Computed values

Calculations on holes in Ba2ZrTaS6 (P21/c) with HSE06 + SOC yield a Seebeck coefficient S at T = 300 K and doping concentration 1e+18 cm⁻³ of -9 μV/K, a Seebeck coefficient S at T = 300 K and doping concentration 1e+19 cm⁻³ of -9 μV/K, a Seebeck coefficient S at T = 300 K and doping concentration 1e+20 cm⁻³ of -10 μV/K and a Seebeck coefficient S at T = 300 K and doping concentration 1e+21 cm⁻³ of -12 μV/K.